1. Ge dangling bond (backed by two Si and one Ge) with added OH near the interface of SiO2 on relaxed Si0.5Ge0.5(001), 0.9 Å deep in Si0.5Ge0.5, measured from interface 1: DFT (r2SCAN) (remark: one site in one model; shallow levels aren't counted; a lower structure may be missing) stable charge across the gap of Si0.5Ge0.5 0.00 e